Relaxed structures from a DFT study of interstitial O near the interface of amorphous Al2O3 on amorphous InGaZnO4

They can include metastable forms and reference structures, such as a clean host or a free molecule. Learned potentials proposed many of the starting structures, and made any amorphous part.

A periodic cell (Al52Ga20In20O159Zn20), relaxed in HSE06:
271
Lattice="11 0 0 0 11 0 0 0 25.6374" pbc="T T T"
Ga 8.274 3.65 0.148
O 7.612 9.464 0.2
O 0.304 9.932 0.222
In 2.67 4.01 0.444
O 9.084 5.388 0.497
Zn 6.887 0.203 0.64
Zn 3.553 0.616 0.639
O 5.747 7.214 0.64
In 3.643 7.52 1.037
In 9.442 9.097 1.03
O 1.462 7.754 1.104
O 5.903 3.261 1.165
O 3.937 5.413 1.249
Ga 5.863 5.361 1.176
In 0.051 6.194 1.169
O 7.994 5.528 1.451
O 3.375 9.884 1.54
O 3.049 2.274 1.622
Zn 0.036 2.921 1.551
O 9.113 2.861 1.581
O 0.373 0.99 1.696
Zn 1.51 9.691 1.809
O 0.856 4.525 2.227
O 5.843 0.328 2.327
O 9.724 7.521 2.502
O 8.835 10.562 2.481
Ga 5.857 2.155 2.572
Ga 10.388 0.324 3.076
O 6.212 5.643 3.065
O 4.245 7.779 3.057
Zn 8.425 6.009 3.28
Ga 2.852 2.059 3.422
In 4.29 9.928 3.424
Zn 8.849 2.948 3.474
O 0.44 9.756 3.479
O 1.076 6.742 3.705
O 7.209 2.073 3.814
O 4.617 2.665 3.887
Ga 10.791 8.023 3.949
Ga 1.329 4.897 3.999
O 2.905 0.373 4.087
Zn 4.933 4.669 4.089
In 7.395 10.929 4.119
Zn 2.877 7.155 4.262
In 5.94 7.362 4.339
O 1.654 3.029 4.378
O 9.317 4.568 4.357
O 6.031 9.41 4.389
O 10.118 1.482 4.476
O 3.167 5.218 4.627
O 7.865 6.9 5.045
Zn 1.635 10.224 5.033
O 2.966 8.854 5.153
Ga 5.661 2.39 5.544
O 8.743 10.085 5.508
O 6.148 4.178 5.623
Zn 0.084 2.983 5.657
O 10.605 8.114 5.739
O 6.535 0.86 5.923
O 0.818 4.919 5.905
In 8.226 4.968 6.045
O 5.029 6.855 6.17
In 2.741 4.038 6.404
In 9.754 0.568 6.482
O 4.088 2.317 6.602
In 8.651 8.249 6.595
Zn 0.251 6.552 6.736
O 0.81 10.749 6.725
O 9.678 2.627 7.03
In 3.825 8.307 6.962
Zn 2.697 0.943 7.147
O 1.44 2.537 7.191
O 4.131 10.403 7.322
Zn 5.6 5.396 7.416
O 9.37 6.319 7.398
O 1.702 7.702 7.626
In 6.347 10.821 7.668
O 7.043 8.822 7.815
O 7.407 4.442 7.87
Ga 0.798 9.321 7.921
O 3.954 4.491 8.025
O 8.421 0.425 8.148
In 8.072 2.554 8.539
O 6.06 1.884 8.649
Ga 4.392 2.718 8.57
O 10.109 9.059 8.646
In 0.228 3.027 8.828
O 3.309 1.175 9.134
Zn 8.561 5.514 9.059
O 4.17 8.338 9.053
Ga 3.868 10.23 9.214
O 5.877 6.128 9.292
O 1.948 9.777 9.357
O 10.944 1.095 9.548
Zn 2.23 7.607 9.599
O 9.439 3.79 9.655
In 6.276 8.147 9.651
O 5.687 10.386 9.796
O 1.662 3.893 10.024
In 9.347 10.921 9.982
Zn 1.638 0.513 10.156
O 8.309 7.068 10.239
Ga 9.972 7.909 10.154
O 4.511 3.432 10.383
Ga 4.676 5.292 10.382
O 0.466 6.921 10.4
Zn 6.122 1.24 10.557
O 8.076 1.501 10.594
O 3.195 6.426 10.78
Ga 2.86 3.015 11.198
O 9.742 9.379 11.312
In 1.191 5.324 11.61
O 2.173 1.409 11.726
In 9.19 2.833 11.752
O 3.379 9.361 11.857
O 5.43 5.93 12.037
Zn 7.529 6.268 11.982
Ga 4.218 7.516 11.989
O 5.888 8.481 11.958
O 5.248 1.213 12.245
O 10.941 3.692 12.262
O 8.111 4.514 12.397
Zn 4.991 10.326 12.419
O 2.842 4.256 12.52
O 10.134 1.084 12.8
Ga 0.954 1.26 13.081
Ga 9.795 8.933 13.111
O 8.298 7.753 13.213
Ga 2.288 9.109 13.347
Zn 4.354 4.889 13.446
O 0.546 8.272 13.427
O 3.265 7.354 13.524
Ga 5.943 2.032 13.696
O 0.606 5.607 13.653
O 7.794 2.178 13.775
Ga 6.689 8.432 13.765
O 1.54 10.743 13.935
O 5.88 3.833 14.028
Al 0.066 3.992 14.046
Al 7.761 4.051 14.062
O 6.25 10.181 14.073
O 1.028 2.542 14.342
O 9.497 9.93 14.601
Al 0.661 6.976 14.657
In 9.311 1.06 14.795
O 9.455 3.809 14.841
O 7.482 5.571 15.037
O 3.126 9.226 15.116
O 5.756 7.598 15.221
Al 3.657 7.501 15.333
O 5.329 1.444 15.377
O 4.143 5.694 15.352
O 10.212 7.227 15.608
Al 1.962 10.427 15.675
Al 6.193 10.924 15.674
O 3.091 3.402 15.844
Al 5.845 5.677 15.825
O 1.989 6.769 15.752
Al 1.423 2.523 16.091
O 0.685 4.264 16.128
Al 2.468 5.047 16.094
Al 8.65 6.483 16.057
Al 9.845 8.962 16.056
O 7.832 0.308 16.217
O 2.254 0.996 16.315
Al 4.611 2.755 16.418
O 8.204 8.239 16.363
O 0.478 9.65 16.382
O 10.545 1.869 16.452
Al 9.846 3.571 16.661
O 5.765 4.092 16.78
O 5.546 9.741 16.793
Al 6.527 8.208 16.926
O 8.095 2.795 17.232
O 8.946 5.133 17.191
O 3.98 7.657 17.291
O 6.679 6.38 17.355
Al 7.308 4.308 17.613
O 2.736 10.149 17.686
Al 7.913 1.143 17.771
Al 4.203 9.304 17.84
O 4.303 1.916 17.922
O 2.547 5.211 17.861
Al 2.643 1.041 18.144
O 1.551 2.571 18.066
Al 0.995 9.568 18.092
Al 2.755 6.873 18.334
O 10.33 3.502 18.497
O 6.501 0.521 18.641
Al 10.902 1.785 18.641
Al 1.165 4.305 18.613
O 1.392 7.935 18.569
O 10.208 9.077 18.57
O 9.341 0.802 18.743
O 6.76 8.485 18.704
O 0.882 0.199 18.827
O 0.128 5.738 18.881
Al 7.227 6.775 19.133
Al 9.477 5.035 19.216
O 7.489 4.723 19.321
O 8.96 6.816 19.335
Al 10.712 7.422 19.282
Al 5.12 1.482 19.455
O 4.574 9.335 19.617
Al 9.499 10.294 19.646
Al 6.402 9.951 19.784
O 3.361 0.85 19.877
O 3.489 6.74 19.941
O 1.904 4.249 20.317
O 5.968 6.376 20.323
O 0.466 1.911 20.444
O 5.978 2.791 20.415
O 8.014 10.162 20.496
Al 0.985 0.193 20.712
Al 6.167 4.611 20.75
Al 4.878 7.755 20.723
O 2.065 9.742 20.826
O 5.592 0.333 20.874
O 9.803 4.686 20.949
Al 3.762 10.424 20.946
Al 2.977 5.47 21.042
O 0.127 7.452 21.005
O 10.455 10.366 21.076
Al 1.337 3.003 21.445
O 6.234 8.77 21.436
O 4.402 4.561 21.617
Al 6.601 1.647 21.754
Al 0.101 5.76 21.822
Al 1.684 8.161 21.755
O 3.652 8.292 21.974
O 1.877 6.297 22.14
Al 7.627 9.593 22.122
O 8.258 2.297 22.154
O 7.212 4.841 22.242
Al 8.86 4.12 22.336
O 2.724 2.422 22.442
O 1.019 0.448 22.52
O 0.548 4.009 22.621
O 3.889 10.924 22.749
Al 4.168 3.328 22.863
Al 10.629 10.21 22.854
O 7.061 0.105 22.999
O 9.087 9.031 22.972
O 5.62 2.341 23.084
O 9.871 5.913 23.125
Al 2.486 0.845 23.28
O 0.804 8.852 23.259
O 5.082 6.491 23.55
Al 4.196 7.955 23.599
Al 6.599 5.733 23.661
Al 5.389 10.875 23.707
Al 8.668 1.617 23.765
Al 9.324 7.426 23.776
O 9.994 0.48 24.133
O 9.333 3.458 24.064
O 7.615 7.128 24.172
O 5.423 9.158 24.216
Al 0.095 3.947 24.285
O 4.071 3.452 24.624
O 2.884 8.074 24.74
O 2.15 0.564 24.94
O 6.686 4.48 24.941
Al 5.746 2.701 24.982
Al 1.098 8.429 24.994
O 7.537 1.911 25.135
O 5.219 0.841 25.206
O 1.023 5.107 25.241
O 10.326 7.694 25.227
Al 6.601 8.209 25.155
O 0.535 2.565 25.28
Al 0.434 0.755 25.453

A periodic cell (Al52Ga20In20O159Zn20, charge -1, net moment 1 μB), relaxed in HSE06:
271
Lattice="11 0 0 0 11 0 0 0 25.6374" pbc="T T T"
O 9.799 4.852 0.233
O 7.579 9.518 0.252
Ga 8.243 3.741 0.406
In 2.61 4.032 0.376
Zn 3.611 0.629 0.614
O 5.752 7.181 0.578
Zn 6.941 0.329 0.686
O 10.954 10.652 0.714
In 3.674 7.549 1.035
O 1.48 7.824 0.98
O 5.949 3.286 1.128
Ga 5.798 5.343 1.145
In 9.422 9.257 1.09
O 3.904 5.416 1.232
In 0.012 6.273 1.291
O 7.78 5.334 1.53
Zn 1.436 9.723 1.54
O 3.332 9.886 1.461
O 3.331 2.304 1.628
Zn 10.903 3.125 1.567
O 9.065 2.664 1.7
O 1.051 4.594 2.138
O 5.71 0.375 2.266
O 0.781 1.505 2.346
Ga 5.47 2.202 2.51
O 9.62 7.559 2.518
O 8.807 10.724 2.55
Ga 10.439 0.469 3.022
O 4.225 7.85 3.048
O 6.141 5.721 3.063
Ga 2.43 1.962 3.23
Zn 8.353 6.039 3.262
O 0.4 9.796 3.41
In 4.251 10.016 3.357
Zn 8.668 2.896 3.558
O 0.981 6.786 3.591
O 6.945 2.13 3.779
O 4.447 2.767 3.94
Ga 10.729 8.108 3.938
Ga 1.365 4.95 3.973
In 7.361 0.019 4.136
O 2.891 0.415 4.117
Zn 4.864 4.697 4.067
Zn 2.788 7.246 4.193
O 9.216 4.567 4.327
O 1.665 3.123 4.441
In 5.893 7.449 4.366
O 5.978 9.502 4.373
O 9.983 1.514 4.542
O 3.138 5.358 4.636
O 7.824 6.949 5.028
Zn 1.581 10.251 4.97
O 2.891 8.869 5.166
Ga 5.647 2.43 5.429
O 8.672 10.086 5.534
Zn 0.021 3.033 5.619
O 6.103 4.25 5.617
O 10.584 8.142 5.732
O 0.782 4.969 5.875
O 6.6 0.965 5.972
In 8.157 5.017 6.026
O 5.045 6.931 6.204
In 2.725 4.003 6.327
In 9.72 0.579 6.468
O 4.114 2.316 6.61
In 8.619 8.272 6.593
Zn 0.223 6.574 6.723
O 0.777 10.76 6.704
In 3.766 8.326 6.955
Zn 2.701 0.961 7.088
O 9.689 2.648 7.072
O 1.425 2.535 7.165
O 4.126 10.421 7.31
Zn 5.551 5.403 7.387
O 9.329 6.348 7.386
O 1.665 7.72 7.639
In 6.332 10.852 7.655
O 7.033 8.86 7.843
O 7.377 4.452 7.863
Ga 0.776 9.346 7.903
O 3.908 4.505 7.986
O 8.415 0.438 8.153
In 8.048 2.562 8.511
Ga 4.385 2.734 8.524
O 6.05 1.887 8.677
O 10.096 9.075 8.657
In 0.21 3.033 8.791
Zn 8.533 5.518 9.04
O 3.288 1.195 9.132
O 4.13 8.365 9.051
Ga 3.845 10.268 9.195
O 5.848 6.148 9.277
O 1.923 9.806 9.351
O 10.914 1.141 9.621
O 9.408 3.794 9.646
Zn 2.219 7.648 9.605
In 6.233 8.165 9.638
O 5.649 10.396 9.819
O 1.658 3.89 9.998
In 9.339 10.907 9.963
Ga 9.958 7.905 10.146
Zn 1.621 0.541 10.159
O 8.302 7.058 10.239
O 4.508 3.441 10.351
Ga 4.662 5.297 10.367
O 0.465 6.94 10.412
Zn 6.104 1.256 10.563
O 8.064 1.469 10.615
O 3.184 6.441 10.781
Ga 2.861 3.005 11.157
O 9.744 9.372 11.315
In 1.234 5.34 11.577
O 2.189 1.41 11.744
In 9.2 2.822 11.689
O 3.376 9.35 11.89
O 5.431 5.92 12.026
Zn 7.526 6.238 11.961
Ga 4.216 7.509 12.002
O 5.885 8.474 11.964
O 10.945 3.71 12.17
O 5.261 1.211 12.271
O 8.129 4.489 12.4
Zn 5.01 10.32 12.397
O 2.863 4.251 12.482
O 10.173 1.143 12.842
Ga 0.997 1.281 13.126
Ga 9.805 8.887 13.096
O 8.303 7.718 13.205
Zn 4.362 4.87 13.438
O 0.564 8.244 13.441
Ga 2.292 9.105 13.374
O 3.277 7.326 13.543
Ga 5.959 2.022 13.723
O 0.648 5.566 13.663
O 7.807 2.172 13.836
Ga 6.698 8.412 13.762
Al 0.03 3.967 13.912
O 5.892 3.827 14.033
O 1.543 10.746 13.973
Al 7.79 4.033 14.067
O 6.277 10.164 14.079
O 1.074 2.627 14.351
O 9.513 9.898 14.576
Al 0.694 6.937 14.662
In 9.325 1.027 14.802
O 9.512 3.857 14.84
O 7.497 5.542 15.04
O 3.107 9.192 15.14
O 5.77 7.571 15.216
Al 3.674 7.469 15.346
O 5.354 1.415 15.403
O 4.165 5.658 15.367
O 10.235 7.191 15.597
Al 1.957 10.403 15.715
Al 6.228 10.896 15.684
Al 5.867 5.626 15.831
O 2.008 6.719 15.771
O 3.104 3.366 15.89
Al 9.854 8.929 16.023
Al 1.411 2.503 16.126
Al 2.518 5.017 16.148
Al 8.678 6.437 16.054
O 7.873 0.247 16.238
O 2.241 0.976 16.346
O 8.227 8.197 16.35
O 10.558 1.857 16.379
O 0.739 4.23 16.413
O 0.461 9.636 16.416
Al 4.622 2.708 16.453
Al 9.879 3.537 16.681
O 5.787 4.043 16.799
O 5.561 9.71 16.788
Al 6.545 8.174 16.914
O 8.124 2.741 17.208
O 8.958 5.09 17.193
O 4.004 7.638 17.286
O 6.698 6.345 17.351
Al 7.341 4.245 17.617
O 2.733 10.117 17.694
Al 7.959 1.099 17.788
Al 4.217 9.286 17.837
O 4.3 1.849 17.942
O 2.638 5.192 17.911
Al 0.994 9.54 18.132
Al 2.638 0.998 18.187
O 1.552 2.509 18.157
Al 2.795 6.863 18.352
Al 1.158 4.298 18.511
O 6.534 0.478 18.639
O 10.303 3.443 18.557
O 1.411 7.898 18.554
O 10.237 9.046 18.633
O 6.821 8.455 18.682
O 9.386 0.786 18.781
Al 10.937 1.782 18.813
O 0.115 5.712 18.817
O 0.895 0.172 18.897
Al 7.257 6.747 19.115
Al 9.499 5.002 19.24
O 7.535 4.64 19.325
Al 10.735 7.379 19.281
O 8.976 6.773 19.364
Al 5.121 1.403 19.463
O 4.625 9.278 19.593
Al 9.554 10.279 19.695
Al 6.451 9.898 19.773
O 3.369 0.759 19.91
O 3.512 6.751 19.962
O 1.83 4.29 20.33
O 5.981 6.306 20.253
O 5.969 2.717 20.394
O 8.053 10.158 20.506
O 0.487 1.88 20.591
Al 6.155 4.546 20.712
Al 4.948 7.701 20.718
Al 1.055 0.148 20.771
O 2.086 9.661 20.805
O 5.596 0.244 20.861
O 9.854 4.679 20.998
Al 2.994 5.447 21.014
O 0.194 7.375 20.988
Al 3.803 10.303 20.988
O 10.512 10.322 21.126
O 6.333 8.691 21.395
Al 1.321 3.076 21.534
O 4.399 4.499 21.542
Al 6.564 1.548 21.749
Al 1.733 8.121 21.736
Al 0.194 5.735 21.869
O 3.765 8.38 21.945
O 8.24 2.126 22.022
Al 8.797 3.858 22.13
Al 7.664 9.58 22.126
O 7.262 4.765 22.154
O 2.004 6.337 22.168
O 2.736 2.399 22.434
O 1.141 0.267 22.579
O 0.679 4.137 22.745
Al 4.18 3.323 22.845
O 3.943 10.907 22.787
Al 10.714 10.122 22.898
O 7.027 0.046 22.988
O 9.13 9.059 23.013
O 5.652 2.367 23.056
Al 2.562 0.843 23.295
O 10.165 6.055 23.301
O 5.25 6.452 23.268
O 0.845 8.642 23.323
Al 4.343 7.867 23.521
Al 6.735 5.694 23.593
Al 8.743 1.723 23.733
O 9.379 3.429 23.761
Al 5.424 10.814 23.755
Al 9.401 7.501 23.868
O 10.082 0.578 24.032
O 7.698 7.108 24.2
O 5.476 9.096 24.215
Al 10.839 4.456 24.351
O 4.093 3.494 24.598
O 3.059 7.759 24.657
Al 1.288 7.526 24.762
Al 5.812 2.748 24.935
O 6.745 4.479 24.884
O 2.132 0.694 24.96
O 7.615 1.967 25.123
O 1.17 5.645 25.087
O 5.265 0.865 25.176
Al 6.671 8.206 25.183
Al 0.417 1.026 25.258
O 0.614 2.861 25.335
O 10.282 7.829 25.365

A periodic cell (Al52Ga20In20O159Zn20, charge -1, net moment 1 μB), relaxed in HSE06:
271
Lattice="11 0 0 0 11 0 0 0 25.6374" pbc="T T T"
O 5.309 6.951 0.055
Ga 8.256 3.736 0.222
O 0.229 9.898 0.208
In 2.489 3.866 0.46
Zn 6.903 0.307 0.658
Zn 3.524 0.529 0.655
Ga 5.497 5.212 0.913
O 8.954 5.339 0.87
In 9.324 9.052 1.031
O 5.781 3.221 1.117
In 10.94 6.103 1.148
In 3.464 7.447 1.063
O 1.345 7.704 1.105
O 7.307 8.108 1.349
O 3.691 5.309 1.357
O 3.024 2.179 1.643
O 8.998 2.745 1.616
Zn 10.91 2.87 1.629
O 3.297 9.8 1.567
O 0.316 0.949 1.7
Zn 1.416 9.649 1.792
O 0.843 4.45 2.203
Zn 8.059 6.393 2.209
O 5.783 0.296 2.292
Ga 5.757 2.118 2.53
O 9.738 7.485 2.482
O 8.752 10.559 2.45
O 6.295 5.637 2.641
O 4.325 7.711 3.007
Ga 10.327 0.256 3.071
Ga 2.811 2.04 3.45
In 4.244 9.896 3.429
Zn 8.811 2.93 3.519
O 0.39 9.703 3.473
O 1.122 6.714 3.686
O 7.126 2.076 3.764
O 4.58 2.688 3.853
Zn 4.997 4.713 3.873
Ga 10.776 7.932 3.938
Ga 1.355 4.875 3.973
O 2.885 0.358 4.125
In 7.372 10.933 4.124
Zn 2.936 7.1 4.264
In 6.013 7.397 4.277
O 1.626 3.026 4.398
O 10.066 1.387 4.469
O 3.241 5.177 4.533
O 5.97 9.453 4.451
O 9.598 4.247 4.605
O 7.877 6.936 4.973
Zn 1.593 10.171 5.016
O 2.977 8.83 5.091
O 6.201 4.264 5.403
Ga 5.731 2.456 5.456
O 8.713 10.066 5.501
Zn 10.974 3.135 5.633
O 10.622 8.116 5.719
O 6.632 0.952 5.942
O 0.956 4.998 5.934
In 8.244 5.056 5.877
O 5.052 6.873 6.101
In 2.802 4.039 6.366
In 9.791 0.533 6.452
In 8.643 8.238 6.548
O 4.188 2.349 6.569
Zn 0.29 6.585 6.743
O 0.832 10.735 6.722
In 3.872 8.338 6.913
Zn 2.75 0.986 7.098
O 9.801 2.533 7.128
O 1.518 2.552 7.18
O 4.162 10.433 7.275
Zn 5.65 5.433 7.361
O 9.382 6.347 7.355
O 1.749 7.748 7.621
In 6.397 10.842 7.644
O 7.431 4.438 7.715
O 7.055 8.827 7.799
O 4.029 4.514 7.986
Ga 0.845 9.352 7.953
O 8.457 0.403 8.138
In 8.108 2.562 8.473
Ga 4.449 2.742 8.546
O 6.112 1.902 8.664
O 10.164 9.081 8.684
In 0.27 3.003 8.807
Zn 8.542 5.517 8.974
O 4.213 8.361 9.006
O 3.36 1.198 9.123
Ga 3.911 10.265 9.166
O 5.945 6.133 9.266
O 2.009 9.809 9.374
O 10.996 1.115 9.649
O 9.431 3.801 9.617
Zn 2.295 7.634 9.581
In 6.303 8.164 9.643
O 5.718 10.4 9.771
O 1.7 3.904 10.003
In 9.397 10.905 9.957
Zn 1.707 0.532 10.208
O 8.353 7.052 10.224
Ga 10.007 7.905 10.166
O 4.546 3.456 10.365
Ga 4.735 5.311 10.369
O 0.526 6.949 10.401
Zn 6.167 1.238 10.561
O 8.119 1.467 10.595
O 3.256 6.455 10.761
Ga 2.897 3.037 11.182
O 9.77 9.373 11.329
In 1.247 5.351 11.586
In 9.216 2.828 11.695
O 2.227 1.443 11.779
O 5.909 8.5 11.947
O 3.391 9.366 11.907
O 5.479 5.941 12.027
Zn 7.571 6.252 11.969
Ga 4.249 7.53 12.005
O 10.97 3.705 12.167
O 5.294 1.222 12.254
O 8.162 4.5 12.41
Zn 5.004 10.341 12.439
O 2.879 4.293 12.495
O 10.186 1.161 12.873
Ga 9.814 8.911 13.12
Ga 1.014 1.296 13.155
O 8.309 7.741 13.207
Ga 2.301 9.109 13.391
Zn 4.369 4.927 13.462
O 3.311 7.327 13.543
O 0.569 8.256 13.455
Ga 5.953 2.047 13.724
O 0.608 5.588 13.652
O 7.803 2.185 13.838
Ga 6.702 8.422 13.772
Al 0.027 3.977 13.914
O 5.895 3.852 14.017
O 1.558 10.756 13.989
Al 7.791 4.048 14.075
O 6.26 10.174 14.079
O 1.075 2.649 14.375
O 9.511 9.912 14.605
Al 0.67 6.945 14.677
In 9.315 1.044 14.828
O 9.513 3.849 14.849
O 7.496 5.558 15.05
O 3.119 9.201 15.141
O 5.769 7.589 15.225
O 5.328 1.439 15.398
O 4.166 5.683 15.4
Al 3.673 7.485 15.368
O 10.215 7.2 15.617
Al 1.976 10.412 15.746
Al 6.196 10.913 15.682
O 2.004 6.737 15.755
O 3.101 3.408 15.925
Al 5.867 5.648 15.852
Al 8.652 6.461 16.089
Al 9.851 8.939 16.059
O 7.837 0.268 16.232
Al 1.426 2.535 16.15
Al 2.518 5.061 16.199
O 2.256 1.002 16.344
O 10.562 1.867 16.427
O 0.736 4.264 16.436
O 8.211 8.222 16.375
O 0.474 9.621 16.42
Al 4.606 2.718 16.48
Al 9.869 3.557 16.689
O 5.777 4.056 16.802
O 5.54 9.73 16.784
Al 6.524 8.203 16.937
O 8.104 2.744 17.206
O 8.933 5.097 17.204
O 4.001 7.656 17.34
O 6.682 6.369 17.366
Al 7.322 4.242 17.631
O 2.721 10.126 17.672
Al 7.902 1.106 17.791
Al 4.218 9.318 17.876
O 4.288 1.872 17.979
O 2.622 5.244 17.965
O 1.542 2.527 18.142
Al 1 9.525 18.14
Al 2.623 1.013 18.205
O 10.281 3.453 18.538
Al 1.129 4.313 18.515
Al 2.852 6.891 18.484
O 1.424 7.895 18.626
O 10.218 9.037 18.611
O 6.492 0.506 18.663
O 9.339 0.757 18.747
Al 10.891 1.764 18.709
O 6.764 8.481 18.706
O 0.875 0.171 18.852
O 0.083 5.716 18.859
Al 7.206 6.784 19.138
Al 9.45 5 19.238
O 7.5 4.641 19.332
Al 10.703 7.383 19.299
O 8.934 6.788 19.352
Al 5.1 1.415 19.516
O 4.57 9.43 19.601
Al 9.469 10.253 19.664
Al 6.349 9.9 19.821
O 3.326 0.805 19.952
O 3.529 6.741 20.121
O 1.809 4.252 20.331
O 6.011 6.303 20.342
O 5.967 2.758 20.443
O 0.413 1.866 20.496
O 7.983 10.122 20.511
Al 0.964 0.157 20.735
Al 6.186 4.55 20.751
O 1.989 9.682 20.806
O 5.622 0.321 20.931
O 9.772 4.676 20.969
O 0.107 7.407 21.024
Al 3.711 10.287 20.987
Al 2.917 5.411 21.079
O 10.413 10.36 21.098
Al 4.964 7.477 21.209
Al 1.27 2.997 21.453
O 6.227 8.745 21.498
O 4.348 4.492 21.616
Al 6.588 1.639 21.789
Al 0.062 5.741 21.84
Al 1.655 8.137 21.786
O 3.603 8.443 22.065
O 8.234 2.328 22.212
O 1.848 6.27 22.196
Al 7.606 9.609 22.153
O 7.167 4.831 22.291
Al 8.839 4.176 22.391
O 1.002 0.384 22.546
O 2.642 2.416 22.485
O 0.463 3.979 22.647
O 3.875 10.938 22.778
Al 4.107 3.292 22.87
Al 10.593 10.197 22.87
O 5.096 6.666 22.959
O 9.061 9.036 22.985
O 7.048 0.115 23.05
O 5.579 2.345 23.106
O 9.771 5.904 23.11
Al 2.456 0.82 23.298
O 0.736 8.816 23.268
Al 6.502 5.824 23.619
Al 4.161 7.998 23.701
Al 5.367 10.851 23.738
Al 8.629 1.645 23.81
Al 9.238 7.425 23.771
O 9.971 0.522 24.154
O 9.284 3.501 24.157
O 7.526 7.168 24.191
Al 0.049 3.929 24.317
O 5.376 9.167 24.34
O 4.017 3.505 24.635
O 2.78 8.006 24.747
O 2.11 0.552 24.964
Al 5.68 2.663 24.962
O 6.562 4.589 24.97
Al 0.99 8.374 24.994
O 7.475 1.987 25.15
O 5.168 0.845 25.214
O 0.966 5.116 25.214
O 10.23 7.651 25.224
O 0.539 2.574 25.341
Al 6.569 8.198 25.342
Al 0.392 0.73 25.471
O 7.668 9.711 25.52
